First-principles data

LAK ΔSCF on r2SCAN geometries predicts that an O atom (neighbours Zn at 1.95 Å (which has 5 O), Zn at 1.97 Å (4 O), In at 2.11 Å (6 O), Zn at 2.30 Å (4 O); 2.5 Å from the defect) at interstitial H (charge -1; as H on metal; nearest metals Zn at 1.7 Å, In at 1.9 Å, Zn at 3.0 Å, Ga at 3.3 Å and Ga at 3.5 Å) in InGaZnO4 (amorphous, low density, 5.53 g/cm³) (remark: not checked against measurements; a learned potential made the glass; usually not the lowest form at this charge; without the cell's charged background, about 0.2 eV higher per unit of positive charge) has a XPS chemical shift ΔEb of the O 1s level relative to its mean in the defect-free film of -0.64 eV.